First-principles data

Compound  Symmetry  Theory  Result
Ba1 F5 Sb1  P4/nmm  r2SCAN+rVV10  shear modulus μ 17 GPa; Young's modulus 42 GPa
Nb1 O6 Ta1 Zn1  Pbcn  HSE06  electronic contribution to the dielectric constant 4.85; frequency of the softest optical mode at the Brillouin-zone center 13 cm⁻¹; ω_max(Γ) with LO–TO splitting 911 cm⁻¹